Simulation summary

- substitutional In on the Al sublattice at the (211) twin boundary in θ-CuAl2, one solute atom per 0.74 nm²: GGA-PBEsol (remark: not checked against measurements) Rice-Wang change in work of separation per solute atom, solute at its most stable site on either fracture surface (negative if embrittling) -0.57 eV
- P on the Sc site at the coincidence interface between Al3Sc(111) and Ta-terminated TaN(0001) in the WC structure, one solute atom per 0.87 nm², matched at 1:4 surface cells, rotated by 0°, TaN strained by -1.6% and -1.6%: RPBE (remark: the same calculation in r2SCAN missed its lab check; an idealized interface, with no sites tried inside the TaN; the conductor would break within itself first) Rice-Wang strengthening energy per solute atom (positive = strengthening, negative = embrittling), solute remaining on the TaN surface -1.39 eV
- Ta solute atom at the [1-10]-axis Σ3 symmetric tilt CSL boundary on the (112) plane of bcc W, one solute atom per 0.74 nm²: GGA-PBEsol (remark: only its sign in r2SCAN was checked against measurements) Rice-Wang change in work of separation per solute atom, solute at its most stable site on either fracture surface (negative if embrittling) -0.17 eV
- Sn at the Ir(111)/3C-SiC(111) coincidence interface with Si-terminated SiC, one solute atom per 0.77 nm², matched at 4:3 surface cells, rotated by 30°, SiC strained by 1.9% and 1.9%: GGA-PBEsol (remark: the same calculation in r2SCAN missed its lab check; an idealized interface, with no sites tried inside the SiC; the conductor would break within itself first; includes a transfer of charge that parted faces wouldn't have) Rice-Wang strengthening energy per solute atom (positive = strengthening, negative = embrittling), solute remaining on the SiC surface -1.58 eV
- Ag_Si substitutional defect at the (011) twin boundary in MnP-type NiSi, one solute atom per 0.66 nm²: RPBE (remark: not checked against measurements) Rice-Wang change in work of separation per solute atom, solute at its most stable site on either fracture surface (negative if embrittling) -1.19 eV
- Cr at the coincidence interface of Rh(111) with Ti-terminated TiN(111), one solute atom per 1.00 nm², matched at 16:13 surface cells, rotated by 13.9°, TiN strained by -0.4% and -0.4%: RPBE (remark: the same calculation in r2SCAN missed its lab check; an idealized interface, with no sites tried inside the TiN; the conductor would break within itself first) Rice-Wang strengthening energy per solute atom (positive = strengthening, negative = embrittling), solute remaining on the Rh surface -0.35 eV
- Co impurity at a coherent Ir(111)–Ru(0001) interface, one solute atom per 0.77 nm², matched at 1:1 surface cells, rotated by 0°, Ru strained by 0.5% and 0.5%: RPBE (remark: the same calculation in r2SCAN missed its lab check; an idealized interface, with no sites tried inside the Ru; the conductor would break within itself first) Rice-Wang strengthening energy per solute atom (positive = strengthening, negative = embrittling), solute remaining on the Ir surface -0.22 eV
- Ag(S) Σ11 (113)/[1-10] symmetric tilt grain boundary, fcc Ag host with S at the boundary, one solute atom per 0.70 nm²: r²SCAN (remark: only its sign was checked against measurements) Rice-Wang change in work of separation per solute atom, solute at its most stable site on either fracture surface (negative if embrittling) -1.26 eV, Δ(2γ_int), solute at its most stable site on either fracture surface -0.29 J/m2
- interstitial F at the coincidence interface of C54 TiSi2(001) with Si-terminated 3C-SiC(111), one solute atom per 0.59 nm², matched at 3:7 surface cells, rotated by 10.7°, SiC strained by 1.6% and 1%, with a the shortest axis and c the longest: RPBE (remark: the same calculation in r2SCAN missed its lab check; an idealized interface, with no sites tried inside the SiC; may depend strongly on the coverage) Rice-Wang strengthening energy per solute atom (positive = strengthening, negative = embrittling), solute remaining on the TiSi2 surface -2.79 eV
- Ru-for-Ni substitution at the Σ5 (310)[001] STGB of fluorite NiSi2, one solute atom per 0.92 nm²: r²SCAN (remark: not checked against measurements; the fracture surfaces are metastable; the cut leaves faces that lie above the crystal's plain ones) ΔW_sep per solute atom (Rice-Wang), as-cleaved solute site, negative for embrittlement 1.02 eV, segregation-induced change in ideal work of fracture per unit area, solute staying at its as-cleaved site 0.18 J/m2, as-cleaved fracture-surface segregation energy relative to substitutional solute in bulk NiSi2 (negative = attractive) 1.06 eV
- Rh at the Σ5 (310)[001] symmetric tilt grain boundary in fcc Cu, one solute atom per 0.81 nm²: GGA-PBEsol (remark: only its sign in r2SCAN was checked against measurements) Rice-Wang change in work of separation per solute atom, solute at its most stable site on either fracture surface (negative if embrittling) 0.29 eV
- nickel at the coincidence interface joining Cu(111) to a graphene bilayer, one solute atom per 0.66 nm², matched at 12:13 surface cells, rotated by 16.1°, graphene strained by -1.5% and -1.5%: r²SCAN+rVV10 (remark: the same calculation in r2SCAN missed its lab check; an idealized interface, with no sites tried inside the graphene) Rice-Wang strengthening energy per solute atom (positive = strengthening, negative = embrittling), solute remaining on the Cu surface 0.01 eV, change in ideal work of separation per area, solute remaining on the Cu surface 0.00 J/m2
- Re at the Cu(111)/bcc Ta(110) coincidence interface, one solute atom per 0.78 nm², matched at 14:10 surface cells, rotated by 10.2°, Ta strained by 3.1% and -2.7%: GGA-PBEsol (remark: the same calculation in r2SCAN missed its lab check; an idealized interface, with no sites tried inside the Ta; the conductor would break within itself first) Rice-Wang strengthening energy per solute atom (positive = strengthening, negative = embrittling), solute remaining on the Cu surface 1.41 eV
- Mo replacing Si at the coincidence-lattice interface between Si-terminated CoSi2(111) and N-terminated TaN(0001) in the WC structure, one solute atom per 0.86 nm², matched at 7:12 surface cells, rotated by 10.9°, TaN strained by -2.2% and -2.2%: RPBE (remark: the same calculation in r2SCAN missed its lab check; an idealized interface, with no sites tried inside the TaN; a lower structure may exist; the clean interface may be only metastable; the conductor would break within itself first; the fracture surfaces are metastable) Rice-Wang strengthening energy per solute atom (positive = strengthening, negative = embrittling), solute remaining on the TaN surface 0.26 eV
- Ir at the Σ5 (310)[001] symmetric tilt grain boundary in bcc Mo, one solute atom per 0.78 nm²: r²SCAN (remark: only its sign was checked against measurements) ΔW_sep per solute atom (Rice-Wang), as-cleaved solute site, negative for embrittlement -0.28 eV, segregation-induced change in ideal work of fracture per unit area, solute staying at its as-cleaved site -0.06 J/m2
- manganese segregated at the Rh(111)∥N-terminated wz-AlN(000-1) coincidence interface, one solute atom per 0.75 nm², matched at 4:3 surface cells, rotated by 30°, AlN strained by -0.1% and -0.1%: GGA-PBEsol (remark: the same calculation in r2SCAN missed its lab check; an idealized interface, with no sites tried inside the AlN; includes a transfer of charge that parted faces wouldn't have) Rice-Wang strengthening energy per solute atom (positive = strengthening, negative = embrittling), solute remaining on the AlN surface -1.39 eV